Computed values

Q: What does r²SCAN ΔSCF on r²SCAN+rVV10 geometries give for an O atom (in C6H18N3O3Ti; bonded to H and O; donating an H bond to O) of the adsorbed product of the step O-Ti(NMe2)3* + O3 → O-Ti(NMe2)2(NMeCH2-OOOH)* (earlier: Ti(NMe2)4 binds at O-H and loses NMe2 as HNMe2) on hydroxylated anatase TiO2(001), with 4.7 terminal OH per nm² (coverage 0.78 per nm²) (remark: not checked against measurements; the real surface's full reconstruction is left out; the product may have lower forms)?
A: The initial-state part of the O 1s XPS chemical shift relative to oxygen bonded to one neighboring oxygen in O3 vapor is -0.75 eV.

Q: What does r²SCAN ΔSCF on r²SCAN+rVV10 geometries give for an O atom (in C4H10AlO4; bonded to O and C) of the adsorbed product of the step O-AlMe(OiPr)* + O3 → O-AlMe(OCMe2-OOOH)* (earlier: AlMe2(OiPr) monomer binds at O-H and loses Me as CH4) on hydroxylated α-Al2O3(0001) surface with 15.3 bridging OH groups per nm² (coverage 0.73 per nm²) (remark: its lab check passed, but had no case like this; the product may have lower forms)?
A: The O 1s initial-state shift vs. the substrate line is 3.00 eV.

Task: estimate the PBEsol ΔSCF on HSE06 geometries result for an O atom (bonded to 3 La at 2.26 to 2.56 Å; 2.4 Å from the defect's centre; 5.3 Å into the amorphous La2O3 from the interface) at an O vacancy (charge +1; spin moment 1 μB; 3.5 Å into the amorphous La2O3 from the interface) in a stack of amorphous HfO2 with an amorphous La2O3 overlayer (remark: atoms' shifts narrowly missed their lab check; one small model of the interface).
Answer: oxygen 1s chemical shift excluding final-state screening, referred to the average photoemission line inside the amorphous La2O3 film without the defect -0.08 eV and total minus initial-state O 1s BE shift, both measured from the mean line inside the amorphous La2O3 with the defect absent -0.19 eV

Q: What does r²SCAN ΔSCF on r²SCAN+rVV10 geometries give for an O atom (in C2H6ClO3Si; bonded to O and Si) of the adsorbed product of the step O-SiMe2Cl* + O3 → O-SiMeCl(OOOMe)* (earlier: SiMe2Cl2 binds at O-H and loses Cl as HCl) on α-cristobalite SiO2(101) with 4.9 Q³ silanols/nm² (coverage 0.61 per nm²) (remark: not checked against measurements; the product may have lower forms)?
A: The initial-state part of the O 1s XPS chemical shift relative to oxygen bonded to one neighboring oxygen in O3 vapor is -1.23 eV.